Computed values

crystal & space group & case & method & remark & surface energy [J/m²] \\
\hline
Ba2Cu2HfS5 & C2/m & (010) surface, 7.8 Å film & DFT-PBEsol & - & 0.56 \\
tetragonal Hf₃ZrPd₂ & P4mm & (110) slab, 4.6 Å slab & optB88-vdW & doubtful: it includes the strain energy of another functional's geometry & 2.03 \\
Ag4CuAl3 & P2/m & (110) surface, 9.8 Å film & DFT (r2SCAN) & - & 0.86 \\
orthorhombic Ni₅Ga₆ & Immm & (001) slab, 11.9 Å slab & vdW-DF-C09 & doubtful: it includes the strain energy of another functional's geometry & 1.57 \\
tetragonal Co₂Cu₂Al & I4/mmm & (001) slab, 7.1 Å slab & DFT (r2SCAN) & doubtful & 1.83 \\
monoclinic Pd₅Ag₂ & C2/c & (001) slab, 7.1 Å slab & hybrid DFT (HSE06) & doubtful: it includes the strain energy of another functional's geometry & 1.40 \\
tetragonal Pb₈Te & I4/mmm & (001) slab, 10.0 Å slab & DFT-PBEsol & - & 0.37 \\
SrMg2In6 & Immm & (100) surface, 6.7 Å film & r2SCAN+SOC & doubtful: it includes the strain energy of another functional's geometry & 0.68 \\
Mn4FePtNi4 & P4/m & (110) surface, 4.7 Å film & hybrid DFT (HSE06) & doubtful: it includes the strain energy of another functional's geometry & 1.73 \\
orthorhombic ZrAu₃ & Pmmn & (100) slab, 7.2 Å slab & DFT (r2SCAN) & - & 1.39 \\
BaMgO2 & Pnma & (001) surface, 18.0 Å film & DFT-PBEsol & - & 0.86 \\
SrZnIn2Sn & I4mm & (100) surface, 9.5 Å film & optB88-vdW & doubtful: it includes the strain energy of another functional's geometry & 0.53 \\
tetragonal Ta₅Nb₄Ru & P4/mmm & (101) slab, 9.5 Å slab & r2SCAN+SOC & doubtful: it includes the strain energy of another functional's geometry & 2.75 \\
tetragonal Ti₂InGa & P4/mmm & (110) slab, 4.1 Å slab & r2SCAN+D3(BJ) & - & 1.80 \\
Nb2RhCo & P4/mmm & (110) surface, 4.0 Å film & DFT (r2SCAN) & - & 2.48 \\
orthorhombic VNiGe & Pnma & (110) slab, 7.7 Å slab & DFT (r2SCAN) & - & 2.16 \\
ZnO & Pnma & (001) surface, 13.0 Å film & hybrid DFT (HSE06) & - & 0.61 \\
orthorhombic Sc₃NiC₄ & Immm & (100) slab, 8.5 Å slab & r2SCAN+rVV10 & - & 2.54 \\
monoclinic Sc₅Co₂ & C2/c & (001) slab, 6.3 Å slab & DFT-PBEsol & - & 1.51 \\
monoclinic NbWGe₄ & C2/m & (110) slab, 12.4 Å slab & SevenNet-l3i5 (machine-learned potential) & - & 1.04 \\
monoclinic Y₆PSe₃S₂ & C2/m & (010) slab, 11.8 Å slab & DFT (r2SCAN) & - & 1.02 \\
monoclinic KAg₃Te₂ & C2/m & (100) slab, 15.7 Å slab & PET-MAD-S 1.6+D3(BJ) (machine-learned potential) & - & 0.61 \\
V7Pt & I4/mmm & (100) surface, 6.3 Å film & DFT-PBEsol & - & 2.95 \\
Ti2Rh3 & I4/mmm & (001) surface, 7.5 Å film & HSE12 & doubtful: it includes the strain energy of another functional's geometry & 1.81 \\
monoclinic Pt₈PdCu₂ & C2/m & (100) slab, 13.4 Å slab & DFT-PBEsol & - & 2.17 \\
rhombohedral MgBiO₃ & R3̄ & (112̄0) slab, 11.1 Å slab & DFT-PBEsol & - & 0.88 \\
orthorhombic Na₃Ca₂TaO₆ & Fddd & (001) slab, 4.9 Å slab & PET-MAD-S 1.6 (machine-learned potential) & - & 1.19 \\
monoclinic TaW₂Mo₈ & C2/m & (110) slab, 12.4 Å slab & EAM (force field) & - & 2.68 \\
orthorhombic CoNiB & Fdd2 & (010) slab, 6.9 Å slab & DFT-PBEsol & - & 2.65 \\
monoclinic RuCo₂Ni₃Al₆ & P2/m & (100) slab, 12.1 Å slab & CHGNet 0.3.0 (machine-learned potential) & - & 1.17 \\
tetragonal TiRu₅Al₄ & P4/mmm & (110) slab, 6.4 Å slab & hybrid DFT (HSE06) & doubtful: it includes the strain energy of another functional's geometry & 2.57 \\
monoclinic IrBi₂ & C2/m & (110) slab, 7.8 Å slab & DFT (r2SCAN) & doubtful: it includes the strain energy of another functional's geometry & 0.86 \\